First-principles data

compound  symmetry  system  method  distance from the As atom to its nearest neighbour, Dy (charge -1) [Å]  displacement of the As atom from the lattice site (charge -1) [Å]
Dy2O3  Ia-3  As on O's site  r²SCAN  2.54  0.68